beta-trisilicon tetranitride [P63/m], Ti substitutional on Si, charge 0, atom: N with 3 Si at 1.75 Å, 3.0 Å from the defect
functional: HSE06 ΔSCF on r2SCAN geometries
remark: such values missed their lab check
core-level N 1s binding-energy shift (relative to the same site in the perfect crystal): 0.17 eV
core-level N 1s binding-energy shift (relative to the mean over N's sites in the perfect crystal): 0.27 eV

(101) face of alpha-cristobalite SiO2 carrying 4.9 hydroxyls per square nanometre as single silanols, N atom (in C6H17HfN2O; bonded to 2 C and Hf; one of 2 alike) of the adsorbed product of the step O-Hf(NEtMe)3* + H2O → O-Hf(NEtMe)2(OH)* + HNEtMe (earlier: Hf(NEtMe)4 binds at O-H and loses NEtMe as HNEtMe), coverage 0.61 per nm²
functional: HSE06 ΔSCF on r2SCAN+rVV10 geometries
remark: not checked against measurements; the product may have lower forms
core-level N 1s binding-energy shift (relative to N bonded to 2 C and Hf in gaseous Hf(NEtMe)4): -0.07 eV